DFT results

PBE+D3(BJ) predicts that MoPtS4 (space group P-6m2) (-0.8% uniaxial strain along [11-20]) has a DOS within ~0.2 eV of EF of 0.548 states/eV per atom, a strain energy per atom of 0.430 meV/atom and a uniaxial stress (tension positive) of -0.775 GPa.
DFT-PBEsol predicts that NbZr2N3 (space group No. 139) (+1.5% uniaxial deformation along [001], cell otherwise fixed) has a computed band gap Eg of 0.00 eV.
DFT-PBEsol gives SnIn2CuO6 (space group No. 187) ((0001) biaxial strain, ε = -1%) a volume per atom of 12.4 Å³ per atom.
PET-OMat-S (machine-learned potential) gives GaAuTe2 (space group No. 166) (under 1 GPa pressure) a volume per atom of 24.6 Å³ per atom.